| Formula | Space group | System | Method | Remark | Result |
|---|---|---|---|---|---|
| Ni2Cu | C2/c | (001) slab, film thickness 6.1 Å | r2SCAN | - | mean distance to the nearest neighbour 2.445 Å; distance between the film's outermost nuclei 4.149 Å; shortest distance between two atoms 2.432 Å |
| Cu2In2Sb | C2/m | (100) slab, film thickness 4.3 Å | PBEsol | - | work function 4.52 eV |
| Ti2TaSb | P42/mmc | neutral Ti-on-Sb antisite defect (Ti_Sb), 32-atom simulation cell | r2SCAN | - | density of states within about 0.4 eV of the Fermi level 1.180 states/eV per atom |
| La2Pt4CuSi3 | C222 | Zn-on-Pt substitution (Zn_Pt) (site 1 of 3), 1 out of 12 | r2SCAN | - | substitution energy 1.21 eV |
| Ni3ZnAl2 | P4/mmm | - | HSE06 | - | density of states within about 0.4 eV of the Fermi level 0.347 states/eV per atom |
| cadmium carbodiimide | I-42d | - | PET-OMAD-S (machine-learned potential) | - | energy of formation 0.08 eV per atom |
| Sc2Cu2Zn3 | C2/m | Al-on-Zn substitution (Al_Zn) (12-fold site), 1 out of 12 | r2SCAN+rVV10 | - | density of states within about 0.4 eV of the Fermi level 0.561 states/eV per atom |
| stibnite Sb2S3 | Pnma | V substituting for Sb (3-fold site), 1 in 16 | PBEsol | - | net spin moment of the cell 2 μB; largest spin moment on one atom 2.233 μB |
| YFeIrSi2 | I-4m2 | (100) slab, film thickness 8.0 Å | HSE06 | - | calculated band gap 0.00 eV |
| Hf2IrPd | - | thin (001)-oriented layer, slab thickness of about 9 Å, indexed in the ordered cell, Ir atoms nearest the surface replaced with Ni | HISS | - | work function 3.88 eV |
| V3Mo3Sb2 | R32 | - | PBEsol+DMFT | - | largest lasting moment of a d shell in the paramagnet 0.181 μB; largest instantaneous moment of a d shell 1.888 μB; mass enhancement of the quasiparticles 1.220 |
| Cu3Nb2O8 | P-1 | Zn-on-Nb substitution (Zn_Nb), 1 out of 4 | HSE06 | not the ground state | lattice constant a 5.296 Å; lattice constant b 5.318 Å; lattice constant c 6.077 Å; mean distance from the doped site to its 6 nearest neighbours 2.271 Å; change in volume per atom -0.727 % |
| Cu2ZnSiS3Te | Cm | (010) surface, 11.3 Å film | LDA | - | ionization potential 5.53 eV |
| Ca2Cu3ZnGa4 | P-4m2 | Ge substituting for Ga (site 3 of 3), 1 in 16 | optB88-vdW | - | density of states within about 0.4 eV of the Fermi level 0.403 states/eV per atom |
| Cu8In6Sn6BiSb3 | Pm | - | MACE-MPA-0 (machine-learned potential) | - | energy of formation 0.03 eV per atom |
| Hf3TaNi2 | Fmm2 | (110) slab, film thickness 8.8 Å | r2SCAN | - | density of states within about 0.2 eV of the Fermi level 0.996 states/eV per atom |
| Zr2TiSi2 | P4/mbm | (100) slab, film thickness 6.8 Å | LDA | doubtful: it includes the strain energy of another functional's geometry | surface energy 2.67 J/m² |
| SrNiCuSi | R3m | - | HSE06 | - | calculated band gap 0.00 eV |
| Ag2Cu7 | R-3 | - | r2SCAN | - | energy of formation 0.10 eV per atom |
| Cd2HgSeTe2 | Cm | neutral vacancy on the Te sublattice (V_Te) (next to 2 Cd and 2 Hg), 36-atom host supercell, chemical potentials taken from the elemental phases | PBEsol+D3 | doubtful: it includes the strain energy of another functional's geometry | defect formation energy 2.49 eV |
| NbIr3 | Pm-3m | (311) slab, film thickness 4.7 Å | HSE06 | doubtful: it includes the strain energy of another functional's geometry | surface energy 3.41 J/m² |
| Mo2CrRuN4 | P3m1 | (11-20) slab, film thickness 7.0 Å | LDA | doubtful: it includes the strain energy of another functional's geometry | surface energy 2.61 J/m² |
| ordered Mg0.5Hg0.5S | - | thin (010)-oriented layer, slab thickness of about 9 Å, indexed in the ordered cell, Hg atoms nearest the surface replaced with Cd | PBEsol | - | ionization potential 5.99 eV |
| CaB2C2 | I4/mcm | Na-on-Ca substitution (Na_Ca), 1 out of 8 | LDA | doubtful: it includes the strain energy of another functional's geometry | substitution energy 3.00 eV |